Benchmark for Eu(OH)3 (P63/m)

Density
- expt.: 5.37 g/cm³
- calculated, DFT (r2SCAN): 5.28 g/cm³
- calculated, r2SCAN+rVV10: 5.38 g/cm³

Formation energy
- expt.: -1332 kJ/mol, or -1.972 eV/atom (formation enthalpy, 298 K)
- calculated, r2SCAN+rVV10: -1.885 eV/atom
- calculated, DFT (r2SCAN): -1.83 eV/atom